Calculated properties

Q: What does optB88-vdW on rev-vdW-DF2 geometries give for an ordered monolayer of the thiol C4H10S (R-SH → RS* + ½ H2, R = butyl) on clean cobalt (0001) surface (3.81 molecules/nm², 1 per cell) (remark: not checked against measurements; uncertain by about 0.2 μB)?
A: The change in the ferromagnetic slab's spin moment on coating is -0.6 μB per molecule.